a pair of neutral Nb and Os atoms in vacuum (lowest-lying state found, rV(r)/(Z_1Z_2) in atomic units) was studied in scalar-relativistic r2SCAN (remark: not checked against measurements; lacks spin-orbit coupling, which matters here), where its screening function of the repulsive pair potential at 1.1 Å equals 0.00324, its screening function of the repulsive pair potential at 1.2 Å equals 0.00208, its screening function of the repulsive pair potential at 1.3 Å equals 0.00127, its screening function of the repulsive pair potential at 1.4 Å equals 0.000723, its screening function of the repulsive pair potential at 1.5 Å equals 0.000353 and its screening function of the repulsive pair potential at 1.6 Å equals 0.000108.

a pair of neutral W and Re atoms in vacuum (lowest-lying state found, rV(r)/(Z_1Z_2) in atomic units) was studied in scalar-relativistic r2SCAN (remark: not checked against measurements), where its screening function of the repulsive pair potential at 0.45 Å equals 0.0413, its screening function of the repulsive pair potential at 0.5 Å equals 0.0322, its screening function of the repulsive pair potential at 0.6 Å equals 0.0195, its screening function of the repulsive pair potential at 0.7 Å equals 0.0123, its screening function of the repulsive pair potential at 0.8 Å equals 0.00792 and its screening function of the repulsive pair potential at 0.9 Å equals 0.00515.

Within scalar-relativistic r2SCAN, a pair of neutral H and Xe atoms in vacuum (lowest-lying state found, rV(r)/(Z_1Z_2) in atomic units) (remark: not checked against measurements) is found to have a screening function of the repulsive pair potential at 2 Å of 0.00122, a screening function of the repulsive pair potential at 2.2 Å of 0.000638, a screening function of the repulsive pair potential at 2.4 Å of 0.000306, a screening function of the repulsive pair potential at 2.6 Å of 0.000123 and a screening function of the repulsive pair potential at 2.8 Å of 2.43e-05.

Within scalar-relativistic r2SCAN, a pair of neutral Cr and Lu atoms in vacuum (lowest-lying state found, rV(r)/(Z_1Z_2) in atomic units) (remark: not checked against measurements) is found to have a screening function of the repulsive pair potential at 0.7 Å of 0.0180, a screening function of the repulsive pair potential at 0.8 Å of 0.0116, a screening function of the repulsive pair potential at 0.9 Å of 0.00746, a screening function of the repulsive pair potential at 1 Å of 0.00490, a screening function of the repulsive pair potential at 1.1 Å of 0.00326 and a screening function of the repulsive pair potential at 1.2 Å of 0.00218.

Within scalar-relativistic r2SCAN, a pair of neutral Sc and Sn atoms in vacuum (lowest-lying state found, rV(r)/(Z_1Z_2) in atomic units) (remark: not checked against measurements) is found to have a screening function of the repulsive pair potential at 0.6 Å of 0.0408, a screening function of the repulsive pair potential at 0.7 Å of 0.0276, a screening function of the repulsive pair potential at 0.8 Å of 0.0194, a screening function of the repulsive pair potential at 0.9 Å of 0.0141, a screening function of the repulsive pair potential at 1 Å of 0.0105 and a screening function of the repulsive pair potential at 1.1 Å of 0.00787.

a pair of neutral K and Pt atoms in vacuum (lowest-lying state found, rV(r)/(Z_1Z_2) in atomic units) was studied in scalar-relativistic r2SCAN (remark: not checked against measurements; lacks spin-orbit coupling, which matters here), where its screening function of the repulsive pair potential at 1 Å equals 0.00677, its screening function of the repulsive pair potential at 1.1 Å equals 0.00468, its screening function of the repulsive pair potential at 1.2 Å equals 0.00322, its screening function of the repulsive pair potential at 1.3 Å equals 0.00217, its screening function of the repulsive pair potential at 1.4 Å equals 0.00143 and its screening function of the repulsive pair potential at 1.5 Å equals 0.000899.

Within scalar-relativistic r2SCAN, a pair of neutral Rb and I atoms in vacuum (lowest-lying state found, rV(r)/(Z_1Z_2) in atomic units) (remark: not checked against measurements) is found to have a screening function of the repulsive pair potential at 1.3 Å of 0.00399, a screening function of the repulsive pair potential at 1.4 Å of 0.00305, a screening function of the repulsive pair potential at 1.5 Å of 0.00233, a screening function of the repulsive pair potential at 1.6 Å of 0.00179, a screening function of the repulsive pair potential at 1.8 Å of 0.00103 and a screening function of the repulsive pair potential at 2 Å of 0.000510.

a pair of neutral Sr and Hg atoms in vacuum (lowest-lying state found, rV(r)/(Z_1Z_2) in atomic units) was studied in scalar-relativistic r2SCAN (remark: not checked against measurements), where its screening function of the repulsive pair potential at 1.4 Å equals 0.00163, its screening function of the repulsive pair potential at 1.5 Å equals 0.00121, its screening function of the repulsive pair potential at 1.6 Å equals 0.000904, its screening function of the repulsive pair potential at 1.8 Å equals 0.000525, its screening function of the repulsive pair potential at 2 Å equals 0.000306 and its screening function of the repulsive pair potential at 2.2 Å equals 0.000180.

a pair of neutral Ru and La atoms in vacuum (lowest-lying state found, rV(r)/(Z_1Z_2) in atomic units) was studied in scalar-relativistic r2SCAN (remark: not checked against measurements; r2SCAN's free La atom has a configuration that isn't the lowest in CCSD(T)), where its screening function of the repulsive pair potential at 1.8 Å equals -0.000163 and its screening function of the repulsive pair potential at 2 Å equals -0.000305.

Within scalar-relativistic r2SCAN, a pair of neutral P and Cd atoms in vacuum (lowest-lying state found, rV(r)/(Z_1Z_2) in atomic units) (remark: not checked against measurements) is found to have a screening function of the repulsive pair potential at 1.2 Å of 0.00529, a screening function of the repulsive pair potential at 1.3 Å of 0.00379, a screening function of the repulsive pair potential at 1.4 Å of 0.00271, a screening function of the repulsive pair potential at 1.5 Å of 0.00192, a screening function of the repulsive pair potential at 1.6 Å of 0.00133 and a screening function of the repulsive pair potential at 1.8 Å of 0.000570.

a pair of neutral Al and Cs atoms in vacuum (lowest-lying state found, rV(r)/(Z_1Z_2) in atomic units) was studied in scalar-relativistic r2SCAN (remark: not checked against measurements), where its screening function of the repulsive pair potential at 0.25 Å equals 0.184, its screening function of the repulsive pair potential at 0.3 Å equals 0.147, its screening function of the repulsive pair potential at 0.35 Å equals 0.118, its screening function of the repulsive pair potential at 0.4 Å equals 0.0952, its screening function of the repulsive pair potential at 0.45 Å equals 0.0776 and its screening function of the repulsive pair potential at 0.5 Å equals 0.0644.

a pair of neutral Ta and Os atoms in vacuum (lowest-lying state found, rV(r)/(Z_1Z_2) in atomic units) was studied in scalar-relativistic r2SCAN (remark: not checked against measurements; lacks spin-orbit coupling, which matters here), where its screening function of the repulsive pair potential at 1.8 Å equals -8.23e-05 and its screening function of the repulsive pair potential at 2 Å equals -0.000141.

Within scalar-relativistic r2SCAN, a pair of neutral Ni and La atoms in vacuum (lowest-lying state found, rV(r)/(Z_1Z_2) in atomic units) (remark: not checked against measurements) is found to have a screening function of the repulsive pair potential at 0.3 Å of 0.123, a screening function of the repulsive pair potential at 0.35 Å of 0.0967, a screening function of the repulsive pair potential at 0.4 Å of 0.0772, a screening function of the repulsive pair potential at 0.45 Å of 0.0609, a screening function of the repulsive pair potential at 0.5 Å of 0.0482 and a screening function of the repulsive pair potential at 0.6 Å of 0.0316.

a pair of neutral Mo and Xe atoms in vacuum (lowest-lying state found, rV(r)/(Z_1Z_2) in atomic units) was studied in scalar-relativistic r2SCAN (remark: not checked against measurements), where its screening function of the repulsive pair potential at 2.4 Å equals 0.000123, its screening function of the repulsive pair potential at 2.6 Å equals 6.4e-05, its screening function of the repulsive pair potential at 2.8 Å equals 3.27e-05, its screening function of the repulsive pair potential at 3 Å equals 1.59e-05, its screening function of the repulsive pair potential at 3.25 Å equals 5.28e-06 and its screening function of the repulsive pair potential at 3.5 Å equals 2.87e-07.

an isolated pair of neutral Kr and Ir atoms (lowest electronic state found, the interaction energy over the bare nuclei's repulsion) was studied in scalar-relativistic r2SCAN (remark: not checked against measurements; lacks spin-orbit coupling, which matters here), where its screening function of the repulsive pair potential at 1.1 Å equals 0.00393, its screening function of the repulsive pair potential at 1.2 Å equals 0.00272, its screening function of the repulsive pair potential at 1.3 Å equals 0.00189, its screening function of the repulsive pair potential at 1.4 Å equals 0.00130, its screening function of the repulsive pair potential at 1.5 Å equals 0.000896 and its screening function of the repulsive pair potential at 1.6 Å equals 0.000610.

Within scalar-relativistic r2SCAN, an isolated pair of neutral Au and Bi atoms (lowest electronic state found, the interaction energy over the bare nuclei's repulsion) (remark: not checked against measurements; lacks spin-orbit coupling, which matters here) is found to have a screening function of the repulsive pair potential at 2 Å of 4.58e-05, a screening function of the repulsive pair potential at 2.2 Å of -2.45e-05 and a screening function of the repulsive pair potential at 2.4 Å of -5.51e-05.